Simulation summary

Within r2SCAN, orthorhombic antiperovskite Ba3SiO is found to have a magnetic moment of 0.00 Bohr magnetons per atom.
Within r2SCAN, Li2RhIr (space group No. 164) (remark: the magnetic order is undecided) is found to have a magnetic moment of 0.07 Bohr magnetons per atom.
Cs3GdO3 (space group No. 12) was studied in r2SCAN, where its magnetic moment equals 0.00 Bohr magnetons per atom.
Within r2SCAN, CoNiGa2 (space group Fm-3m) is found to have a magnetic moment of 0.34 Bohr magnetons per atom.
Within r2SCAN+rVV10, MgNiSb2F16 (space group No. 2) is found to have a magnetic moment of 0.00 Bohr magnetons per atom.
Cs3AlS3 (space group No. 12) was studied in r2SCAN, where its magnetic moment equals 0.00 Bohr magnetons per atom.
Tb2Al3C3H2 (space group No. 160) was studied in r2SCAN (remark: 4f moments left out), where its magnetic moment equals 0.04 Bohr magnetons per atom.
Within r2SCAN+rVV10, Cs3Li2Pb2Cl13 (space group No. 5) is found to have a magnetic moment of 0.00 Bohr magnetons per atom.
Within r2SCAN+rVV10, CsBaBr3 (space group No. 161) is found to have a magnetic moment of 0.00 Bohr magnetons per atom.
tetragonal YOCl (space group No. 129) was studied in r2SCAN+rVV10, where its magnetic moment equals 0.00 Bohr magnetons per atom.
BaY2Te4 (space group No. 62) was studied in r2SCAN+rVV10, where its magnetic moment equals 0.00 Bohr magnetons per atom.
TaOCl2 (space group No. 10) was studied in r2SCAN+rVV10, where its magnetic moment equals 0.00 Bohr magnetons per atom.